Simulation summary

r2SCAN gives Tl2InGaSe4 (I-42m) a CBM effective mass of 0.41 m_e.
PBEsol predicts that ordered In0.5Ga0.5P0.5Sb0.5(11-20) surface (R3m, rhombohedral) (d_slab = 8.4 Å) has an electron affinity of 4.00 eV.
rev-vdW-DF2 predicts that a sheet of Ge2SSe (Pmc21) (3 layers) has a mean nearest-neighbour (NN) spacing of 2.485 Å, a thickness t measured between outermost atomic centres of 13.40 Å and a mean interlayer d-spacing of 5.387 Å.
PBE gives the (11-20) surface of La3YO6 (P3m1) (3.8 Å film) an electron affinity of 1.31 eV.